Simulation summary

Q: What does r2SCAN give for BiLiS₂ (R3̄m)?
A: The mean electron effective mass is 0.33 electron masses.

Task: estimate the r2SCAN+rVV10 result for BiCaS₂I (C2/m).
Answer: volume 28.7 Å³ per atom

Q: What does r2SCAN+rVV10 give for PbCs₂ClF₃ (I4mm)?
A: The net magnetic moment is 0.00 μB per atom.

Q: What does r2SCAN+rVV10 give for Cs₂TeSeS (Cc)?
A: The change of the mean refractive index with pressure is 129.97 10⁻³ per GPa, the largest stress-optic coefficient is 164.54 per TPa, the largest acousto-optic figure of merit for longitudinal sound is 1460.9 10⁻¹⁵ s³/kg and the largest Brillouin figure n⁷p²/ρv is 9597.2 10⁻⁹ m² s/kg.